Crystal & Case & Functional & Remark & Result \\
\hline
Cu2O(100) with 5.6 bridging OH per nm² (a model of copper's native oxide) & reaction [C4H9S]* + Ru(EtCp)2 → EtCp* + [C4H9S]Ru(EtCp) (Ru(EtCp)2 = bis(ethylcyclopentadienyl)ruthenium) at a full inhibitor layer of butanethiol (bound by BuSH + OH* → C4H9S* + H2O; 5.6 per nm²), less one molecule per cell,, 1.43 nm² cell & optB88-vdW//r2SCAN+rVV10 & not checked against measurements; a structure isn't fully relaxed; a surface atom is drawn up, over an unknown barrier; from a constrained structure, not a true saddle & transition-state energy (relative to the separated reactants) 4.19 eV; activation barrier (from the adsorbed state) 5.14 eV \\
a-Al2O3 with a surface OH coverage of 7.2 per nm² & reaction MoCl5 → MoCl4* + Cl* at a full inhibitor layer of butanoic acid (bound by nPrCOOH + OH* → C4H7O2* + H2O; 4.5 per nm²), 1.11 nm² supercell & r2SCAN+rVV10 & not checked against measurements; from a constrained structure, not a true saddle; one patch of a glass that a learned potential made; the slab has a lower form & transition-state energy (relative to the separated reactants) 2.47 eV; activation barrier (from the adsorbed state) 3.04 eV; shift of the transition-state energy by the inhibitor (inhibited less uninhibited surface, each at its best site) 4.24 eV \\
amorphous Si3N4 with 4.3×10¹⁴ cm⁻² NH2 and 4.3×10¹⁴ cm⁻² NH & reaction [CHO2]* + Hf(NMe2)4 → NMe2* + [CHO2]Hf(NMe2)3 (Hf(NMe2)4 = tetrakis(dimethylamido)hafnium) at a full inhibitor layer of HCOOH (bound by HCOOH + NH2* → CHO2* + NH3; 4.3 per nm²), less one molecule per cell,, 1.16 nm² supercell & rev-vdW-DF2//r2SCAN+rVV10 & not checked against measurements; an unconfirmed saddle; its edge-sharing tetrahedra may be unusually reactive; one patch of a glass that a learned potential made; the slab has a lower form & transition-state energy (relative to the separated reactants) 0.12 eV; activation barrier (from the adsorbed state) 1.06 eV \\
a-SiO2 with a surface OH coverage of 4.1 per nm² & reaction O-H* + HfCl4 → O-HfCl3* + HCl at a full inhibitor layer of trimethoxy(phenyl)silane (bound by SiPh(OMe)3 + H* → SiC8H11O2* + CH4O; 2.1 per nm²), less one molecule per cell,, 1.45 nm² supercell & rev-vdW-DF2//r2SCAN+rVV10 & not checked against measurements; one patch of a glass that a learned potential made; the reference layer relaxed to a lower form; the slab has a lower form & transition-state energy (relative to the separated reactants) -0.51 eV; activation barrier (from the adsorbed state) 0.64 eV; shift of the transition-state energy by the inhibitor (inhibited less uninhibited surface, each at its best site) -0.04 eV; reaction energy (from the separated reactants to the adsorbed products) -0.79 eV; reaction energy (from the separated reactants to the separated products) -0.44 eV \\
pristine Ru(0001) & reaction C4H7O* + H2 → butanal + H* at a full inhibitor layer of butanal (bound by butanal → C4H7O* + ½ H2; 3.8 per nm²), 1.57 nm² supercell & RPBE//r2SCAN+rVV10 & r2SCAN+rVV10 missed its lab check on layers' densities and losses & transition-state energy (relative to the separated reactants) 0.30 eV; largest barrier from a minimum on the path itself 0.21 eV; reaction energy (from the separated reactants to the adsorbed products) -0.06 eV; reaction energy (from the separated reactants to the separated products) -0.95 eV; reaction energy (from the separated reactants to the separated products, with the surface annealed) -1.11 eV; desorption energy of the gaseous product -0.88 eV \\
bare W(110) & reaction [CH2O]* + Hf(NEtMe)4 → NEtMe* + [CH2O]Hf(NEtMe)3* (Hf(NEtMe)4 = tetrakis(ethylmethylamido)hafnium) at a full inhibitor layer of trimethoxy(propyl)silane (bound by Si(nPr)(OMe)3 → SiC5H13O2* + CH2O* + ½ H2; 2.0 per nm²), 1.48 nm² cell & r2SCAN+rVV10 & not checked against measurements; other bonds change too & transition-state energy (relative to the separated reactants) 1.26 eV; activation barrier (from the adsorbed state) 2.26 eV; reaction energy (from the separated reactants to the adsorbed products) 0.06 eV \\
amorphous HfO2 with 6.7 OH per nm² & reaction O-H* + Hf(NMe2)4 → O-Hf(NMe2)3* + HNMe2 (Hf(NMe2)4 = tetrakis(dimethylamido)hafnium) at a full inhibitor layer of chlorotrimethylsilane (bound by SiMe3Cl + H* → SiC3H9* + HCl; 2.5 per nm²), less one molecule per cell,, 1.19 nm² cell & rev-vdW-DF2//r2SCAN+rVV10 & not checked against measurements; from a constrained structure, not a true saddle; one patch of a glass that a learned potential made & transition-state energy (relative to the separated reactants) -0.61 eV; shift of the transition-state energy by the inhibitor (inhibited less uninhibited surface, each at its best site) 1.06 eV \\
amorphous MgSiO3 & reaction Si-O + H2O → Si-OH + H-O of one molecule with one Si-O bond, at one 1.61 Å bond picked as typical, with the attacked Si bonded to 4 O, and the leaving O to 1 Si and 3 Mg at angles of 82°, 99° and 113° to the bond & r2SCAN on r2SCAN+rVV10 geometries & barely checked against measurements; a learned potential made the glass; other bonds change too; probably about 0.2 eV too low, to judge by coupled cluster on molecules; the search is unsure in glasses with a metal; the attacked bond doesn't fully break & transition-state energy (relative to the free gas and the empty glass) 1.66 eV \\
pristine Cu(111) & reaction Ru(tmm)(CO)3 → Ru(tmm)(CO)2* + CO* (Ru(tmm)(CO)3 = tricarbonyl(trimethylenemethane)ruthenium) at a full inhibitor layer of ethanethiol (bound by EtSH → C2H5S* + ½ H2; 6.1 per nm²), less one molecule per cell,, 1.48 nm² supercell & optB88-vdW//r2SCAN+rVV10 & not checked against measurements; a surface atom is drawn up, over an unknown barrier; from a constrained structure, not a true saddle & transition-state energy (relative to the separated reactants) 0.67 eV; activation barrier (from the adsorbed state) 1.37 eV; shift of the transition-state energy by the inhibitor (inhibited less uninhibited surface, each at its best site) 0.71 eV \\
clean (100)-oriented TiN surface & reaction [C6H4N3]* + Ru(tmm)(CO)3 → [C6H4N3]Ru(tmm)(CO)2* + CO (Ru(tmm)(CO)3 = tricarbonyl(trimethylenemethane)ruthenium) at a full inhibitor layer of benzotriazole (bound by benzotriazole → C6H4N3* + ½ H2; 5.0 per nm²), 1.78 nm² supercell & r2SCAN+rVV10 & not checked against measurements; from a constrained structure, not a true saddle; other bonds change too & transition-state energy (relative to the separated reactants) 5.73 eV; activation barrier (from the adsorbed state) 6.12 eV \\
a-TiO2 with a surface OH coverage of 4.1 per nm² & reaction O-H* + Ru(tmm)(CO)3 → O-Ru(CO)3(tmm·H)* (Ru(tmm)(CO)3 = tricarbonyl(trimethylenemethane)ruthenium) at a full inhibitor layer of bis(dimethylamino)dimethylsilane (bound by SiMe2(NMe2)2 + H* → SiC4H12N* + C2H7N; 2.0 per nm²), less one molecule per cell,, 1.46 nm² supercell & HSE06-D3(BJ)//r2SCAN+rVV10 & not checked against measurements; one patch of a glass that a learned potential made & transition-state energy (relative to the separated reactants) 0.40 eV; activation barrier (from the adsorbed state) 1.29 eV; shift of the transition-state energy by the inhibitor (inhibited less uninhibited surface, each at its best site) 0.18 eV; reaction energy (from the separated reactants to the adsorbed products) -0.78 eV \\
hydrogenated amorphous silicon carbonitride (a-SiCN:H, 39 at.% H, Si36N22C28H54 cell) & reaction Si-N + HF → Si-F + H-N of one molecule with one Si-N bond, at one 1.77 Å bond picked for a low transition state, with the attacked Si bonded to 1 H and 3 N, and the leaving N to 1 H and 2 Si at angles of 114° and 126° to the bond & r2SCAN on r2SCAN+rVV10 geometries & barely checked against measurements; the glass is a bond-switching model; probably about 0.2 eV too low, to judge by coupled cluster on molecules; the highest of 2 saddles & transition-state energy (relative to the free gas and the empty glass) -0.19 eV; activation barrier (from the molecule's lowest state beside the bond) 0.42 eV \\
hydroxylated monoclinic ZrO2(-111), with 4.5 bridging OH per nm² & reaction O-[C5H13O2Si]* + MoO2Cl2 → O-MoO2Cl* + [C5H13O2Si]Cl* at a full inhibitor layer of trimethoxy(propyl)silane (bound by Si(nPr)(OMe)3 + H* → SiC5H13O2* + CH4O; 2.3 per nm²), less one molecule per cell,, 1.33 nm² cell & r2SCAN+rVV10 & not checked against measurements & transition-state energy (relative to the separated reactants) -0.36 eV; activation barrier (from the adsorbed state) 2.15 eV; reaction energy (from the separated reactants to the adsorbed products) -1.43 eV \\
pristine Mo(110) & reaction Ru(EtCp)2 → C14H17Ru* + H* (by C-H scission; Ru(EtCp)2 = bis(ethylcyclopentadienyl)ruthenium) at a full inhibitor layer of trimethoxy(propyl)silane (bound by Si(nPr)(OMe)3 → SiC5H13O2* + CH2O* + ½ H2; 2.0 per nm²), less one molecule per cell,, 1.54 nm² supercell & optB88-vdW//r2SCAN+rVV10 & not checked against measurements & transition-state energy (relative to the separated reactants) -1.73 eV; activation barrier (from the adsorbed state) 0.05 eV; shift of the transition-state energy by the inhibitor (inhibited less uninhibited surface, each at its best site) 0.76 eV; reaction energy (from the separated reactants to the adsorbed products) -2.85 eV \\
As2Se3 in non-crystalline form & reaction As-Se + H2O → As-OH + H-Se of one molecule with one As-Se bond, at one 2.4 Å bond picked as typical, with the attacked As bonded to 3 Se, and the leaving Se to 1 Se and 1 As at an angle of 97° to the bond & PBE0-D3(BJ) on r2SCAN+rVV10 geometries & barely checked against measurements; a learned potential made the glass; probably about 0.2 eV too low, to judge by coupled cluster on molecules & transition-state energy (relative to the free gas and the empty glass) 1.27 eV; activation barrier (from the molecule's lowest state beside the bond) 1.78 eV \\
Si(100)-(2×1) with one Si–OH and one Si–H per dimer and all Si–OH sites along the same edge of the row & reaction O-[C3H9Si]* + MoO2Cl2 → O-MoOCl2(O[C3H9Si])* at a full inhibitor layer of (dimethylamino)trimethylsilane (bound by SiMe3(NMe2) + H* → SiC3H9* + C2H7N; 3.4 per nm²), less one molecule per cell,, 1.18 nm² supercell & rev-vdW-DF2//r2SCAN+rVV10 & not checked against measurements & transition-state energy (relative to the separated reactants) 0.81 eV; activation barrier (from the adsorbed state) 1.46 eV; reaction energy (from the separated reactants to the adsorbed products) -0.54 eV \\
hydroxylated hexagonal La2O3(0001), with 10.0 OH per nm² & reaction HfCl4 → HfCl3* + Cl*, 1.20 nm² cell & ωB97M-V//r2SCAN+rVV10 & r2SCAN+rVV10 missed its lab check on barriers; other bonds change too; the slab has a lower form; the surface has many forms, and lower ones may exist & transition-state energy (relative to the separated reactants) -3.27 eV \\
a-Ta2O5 with a surface OH coverage of 4.7 per nm² & reaction O-H* + MoCl5 → O-MoCl4* + HCl at a full inhibitor layer of butylphosphonic acid (bound by BuPO3H2 + OH* → PC4H10O3* + H2O; 4.7 per nm²), less one molecule per cell,, 1.27 nm² supercell & optB88-vdW//r2SCAN+rVV10 & not checked against measurements; from a constrained structure, not a true saddle; one patch of a glass that a learned potential made; the reference layer relaxed to a lower form; the slab has a lower form & transition-state energy (relative to the separated reactants) 1.17 eV; activation barrier (from the adsorbed state) 2.45 eV; shift of the transition-state energy by the inhibitor (inhibited less uninhibited surface, each at its best site) 3.27 eV \\